Computed values

SiPN3 (Cc)
functional: r²SCAN
electrons per atom (filled shells, Si 3p): 1.2
band centre from the valence band top (filled shells, Si 3p): -5.82 eV
electrons per atom (filled shells, P 3p): 1.4
band centre from the valence band top (filled shells, P 3p): -6.73 eV
electrons per atom (filled shells, N 2p): 4.5
band centre from the valence band top (filled shells, N 2p): -4.06 eV

intermetallic Sr$_{8}$PdAg$_{2}$ (C2/m, #12)
functional: r²SCAN
electrons per atom (filled shells, Pd 4d): 9.7
band centre from the Fermi level (filled shells, Pd 4d): -3.13 eV
electrons per atom (filled shells, Ag 4d): 9.9
band centre from the Fermi level (filled shells, Ag 4d): -5.09 eV

PaN (Fm-3m)
functional: r²SCAN
electrons per atom (filled shells, Pa 6d): 2.2
band centre from the Fermi level (filled shells, Pa 6d): -3.31 eV
electrons per atom (filled shells, Pa 5f): 1.6
band centre from the Fermi level (filled shells, Pa 5f): -1.86 eV
electrons per atom (filled shells, N 2p): 3.7
band centre from the Fermi level (filled shells, N 2p): -4.30 eV

C$_{14}$H$_{11}$BrN$_{2}$O$_{4}$ (P$\bar{1}$, #2)
functional: r2SCAN+rVV10
electrons per atom (filled shells, C 2p): 2.7
band centre from the valence band top (filled shells, C 2p): -5.28 eV
electrons per atom (filled shells, H 1s): 0.7
band centre from the valence band top (filled shells, H 1s): -6.10 eV
electrons per atom (filled shells, O 2p): 4.4
band centre from the valence band top (filled shells, O 2p): -4.04 eV

Co2IrGa3 (P4/mmm)
functional: r²SCAN
electrons per atom (filled shells, Ga 4p): 2.3
band centre from the Fermi level (filled shells, Ga 4p): -4.90 eV

HfTiPd (P4/mmm)
functional: r²SCAN
electrons per atom (filled shells, Hf 5d): 3.1
band centre from the Fermi level (filled shells, Hf 5d): -1.82 eV
electrons per atom (filled shells, Ti 3d): 2.8
band centre from the Fermi level (filled shells, Ti 3d): -1.46 eV
electrons per atom (filled shells, Pd 4d): 9.2
band centre from the Fermi level (filled shells, Pd 4d): -3.89 eV

Sc8RhIn3 (P63mc)
functional: r²SCAN
electrons per atom (filled shells, In 5p): 2.9
band centre from the Fermi level (filled shells, In 5p): -1.93 eV

intermetallic PdPtZn$_{4}$ (C2/m, #12)
functional: r²SCAN
electrons per atom (filled shells, Pd 4d): 9.5
band centre from the Fermi level (filled shells, Pd 4d): -3.53 eV
electrons per atom (filled shells, Pt 5d): 9.3
band centre from the Fermi level (filled shells, Pt 5d): -3.65 eV
electrons per atom (filled shells, Zn 3d): 10
band centre from the Fermi level (filled shells, Zn 3d): -7.76 eV

intermetallic PdAg$_{3}$Zn$_{4}$ (Pmna, #53)
functional: r²SCAN
electrons per atom (filled shells, Pd 4d): 9.6
band centre from the Fermi level (filled shells, Pd 4d): -2.92 eV
electrons per atom (filled shells, Ag 4d): 9.9
band centre from the Fermi level (filled shells, Ag 4d): -5.31 eV
electrons per atom (filled shells, Zn 3d): 10
band centre from the Fermi level (filled shells, Zn 3d): -7.75 eV

intermetallic Ca$_{3}$LaAu$_{2}$ (Pmc2$_{1}$, #26)
functional: r²SCAN
electrons per atom (filled shells, La 5d): 2.5
band centre from the Fermi level (filled shells, La 5d): -1.67 eV
electrons per atom (filled shells, La 4f): 0.1
band centre from the Fermi level (filled shells, La 4f): -2.06 eV
electrons per atom (filled shells, Au 5d): 9.7
band centre from the Fermi level (filled shells, Au 5d): -4.98 eV

Rb$_{2}$MnSe$_{2}$S (P$\bar{1}$, #2)
functional: r2SCAN+rVV10
electrons per atom (filled shells, S 3p): 4.8
band centre from the valence band top (filled shells, S 3p): -3.07 eV

La2ZnGa (P4/mmm)
functional: r²SCAN
electrons per atom (filled shells, Ga 4s): 1.2
band centre from the Fermi level (filled shells, Ga 4s): -5.79 eV
electrons per atom (filled shells, Ga 4p): 2.1
band centre from the Fermi level (filled shells, Ga 4p): -1.29 eV

ordered KI$_{0.375}$Br$_{0.125}$Cl$_{0.5}$ (R$\bar{3}$m, #166)
functional: r2SCAN+rVV10
electrons per atom (filled shells, Cl 3p): 5.8
band centre from the valence band top (filled shells, Cl 3p): -1.72 eV

LaScIr4 (F-43m)
functional: r²SCAN
electrons per atom (filled shells, Ir 5d): 7.9
band centre from the Fermi level (filled shells, Ir 5d): -2.92 eV

sodium yttrium selenide (NaYSe$_{2}$) (R$\bar{3}$m, #166)
functional: r2SCAN+rVV10
electrons per atom (filled shells, Y 4d): 1.8
electrons per atom (filled shells, Se 4p): 4.9
band centre from the valence band top (filled shells, Se 4p): -1.66 eV

intermetallic Rh$_{5}$AgIn$_{4}$ (P4/mmm, #123)
functional: r²SCAN
electrons per atom (filled shells, In 5p): 2.0
band centre from the Fermi level (filled shells, In 5p): -4.02 eV